Computed values

We ran r2SCAN+rVV10 on a CuAl2(110)/AlF3(0001) stack (remark: this method failed a lab check: work of separation) and found that its work of separation W_sep is 0.79 J/m^2.

We ran r2SCAN+rVV10 on the Al(111)–WSi-terminated W5Si3(110) interface (remark: this method failed its lab check) and found that its work of separation W_sep is 3.37 J/m^2, its work of adhesion Wad (at most 2γ_metal) is 2.06 J/m^2 and its contact angle is 0 deg.

We ran r2SCAN+rVV10 on a NbB2(10-11)/TiGe2(010) stack and found that its work of separation W_sep is 2.25 J/m^2, its shortest distance across the interface is 2.17 angstrom and its work function of the film minus that of the substrate is -0.24 eV.

We ran r2SCAN+rVV10 on the In(101)–MoC(10−11) interface and found that its work of separation W_sep is 2.31 J/m^2, its work of adhesion Wad (at most 2γ_metal) is 1.03 J/m^2, its contact angle is 0 deg and its film–substrate separation is 2.34 angstrom.

We ran r2SCAN+rVV10 on a RuAs2(010)/SrAu2O4(100) stack and found that its work of separation W_sep is 1.91 J/m^2, its shortest distance across the interface is 1.78 angstrom and its interface dipole is -0.43 eV.

When a BaMg2Bi2(0001)/hexagonal CdSe(10-10) stack is calculated with r2SCAN+rVV10, the work of separation W_sep is 0.68 J/m^2, the shortest distance across the interface is 2.58 angstrom and the interface dipole is -1.25 eV.

We ran r2SCAN+rVV10 on C2/c Y2SiO5(20-1) on Cmcm CaSO4(001) and found that its work of separation W_sep is 1.09 J/m^2, its shortest distance across the interface is 2.23 angstrom and its interface dipole is -0.41 eV.

We ran r2SCAN+rVV10 on a MgWO4(010)/Sr2Si(100) stack and found that its work of separation W_sep is 0.91 J/m^2, its shortest distance across the interface is 2.45 angstrom and its interface dipole is 1.27 eV.